Calculated properties

With scalar-relativistic CCSD(T), we obtain for a free pair of neutral aluminum and silver atoms (lowest electronic state found, unrestricted calculation) (remark: unlike r2SCAN's) a net number of unpaired spins (1.3 Å apart) of 0.00 and a net number of unpaired spins (1.4 Å apart) of 0.00.
With scalar-relativistic ωB97M-V, we obtain for a free pair of neutral phosphorus and ruthenium atoms (lowest electronic state found, unrestricted calculation) (remark: unlike r2SCAN's) a net number of unpaired spins (0.6 Å apart) of 1, a net number of unpaired spins (0.7 Å apart) of 1 and a net number of unpaired spins (2 Å apart) of 1.
Calculations on an isolated pair of neutral Tc and Cs atoms (lowest electronic state found, spin-unrestricted) with scalar-relativistic MP2 (remark: unlike r2SCAN's) yield a net number of unpaired spins (0.5 Å apart) of 2, a net number of unpaired spins (0.6 Å apart) of 0.00 and a net number of unpaired spins (1.8 Å apart) of 2.
With scalar-relativistic MP2, we obtain for a free pair of neutral magnesium and lanthanum atoms (lowest electronic state found, unrestricted calculation) (remark: unlike r2SCAN's) a net number of unpaired spins (0.7 Å apart) of 3 and a net number of unpaired spins (1.6 Å apart) of 1.
With scalar-relativistic Hartree-Fock, we obtain for a free pair of neutral strontium and rhenium atoms (lowest electronic state found, unrestricted calculation) (remark: unlike r2SCAN's) a net number of unpaired spins (0.35 Å apart) of 5, a net number of unpaired spins (1.8 Å apart) of 3, a net number of unpaired spins (2.4 Å apart) of 5 and a net number of unpaired spins (2.6 Å apart) of 5.
Calculations on an isolated pair of neutral Li and K atoms (lowest electronic state found, spin-unrestricted) with scalar-relativistic r2SCAN yield a net number of unpaired spins (0.05 Å apart) of 4, a net number of unpaired spins (0.07 Å apart) of 4, a net number of unpaired spins (0.1 Å apart) of 4, a net number of unpaired spins (0.125 Å apart) of 4, a net number of unpaired spins (0.15 Å apart) of 2 and a net number of unpaired spins (0.2 Å apart) of 2.
With scalar-relativistic Hartree-Fock, we obtain for an isolated pair of neutral Fe and Ge atoms (lowest electronic state found, spin-unrestricted) (remark: unlike r2SCAN's) a net number of unpaired spins (0.7 Å apart) of 2, a net number of unpaired spins (1.1 Å apart) of 4, a net number of unpaired spins (1.2 Å apart) of 6, a net number of unpaired spins (1.3 Å apart) of 6, a net number of unpaired spins (1.4 Å apart) of 6 and a net number of unpaired spins (1.5 Å apart) of 6.
Calculations on an isolated pair of neutral Co and Pd atoms (lowest electronic state found, spin-unrestricted) with scalar-relativistic r2SCAN yield a net number of unpaired spins (0.7 Å apart) of 3, a net number of unpaired spins (0.8 Å apart) of 3, a net number of unpaired spins (0.9 Å apart) of 3, a net number of unpaired spins (1 Å apart) of 3, a net number of unpaired spins (1.1 Å apart) of 3 and a net number of unpaired spins (1.2 Å apart) of 3.
Calculations on a free pair of neutral sulfur and arsenic atoms (lowest electronic state found, unrestricted calculation) with scalar-relativistic r2SCAN yield a net number of unpaired spins (1.1 Å apart) of 1, a net number of unpaired spins (1.2 Å apart) of 1, a net number of unpaired spins (1.3 Å apart) of 1, a net number of unpaired spins (1.4 Å apart) of 1, a net number of unpaired spins (1.5 Å apart) of 1 and a net number of unpaired spins (1.6 Å apart) of 1.
With scalar-relativistic r2SCAN, we obtain for a free pair of neutral beryllium and iridium atoms (lowest electronic state found, unrestricted calculation) a net number of unpaired spins (1 Å apart) of 1, a net number of unpaired spins (1.1 Å apart) of 1, a net number of unpaired spins (1.2 Å apart) of 1, a net number of unpaired spins (1.3 Å apart) of 1, a net number of unpaired spins (1.4 Å apart) of 1 and a net number of unpaired spins (1.5 Å apart) of 1.
Calculations on an isolated pair of neutral Ti and Pb atoms (lowest electronic state found, spin-unrestricted) with scalar-relativistic MP2 (remark: unlike r2SCAN's) yield a net number of unpaired spins (1.5 Å apart) of 0.00, a net number of unpaired spins (1.8 Å apart) of 0.00, a net number of unpaired spins (2 Å apart) of 0.00 and a net number of unpaired spins (2.2 Å apart) of 2.
Calculations on a free pair of neutral cobalt and arsenic atoms (lowest electronic state found, unrestricted calculation) with scalar-relativistic MP2 (remark: unlike r2SCAN's) yield a net number of unpaired spins (0.25 Å apart) of 0.00, a net number of unpaired spins (0.9 Å apart) of 4, a net number of unpaired spins (1.2 Å apart) of 0.00, a net number of unpaired spins (1.6 Å apart) of 0.00 and a net number of unpaired spins (1.8 Å apart) of 0.00.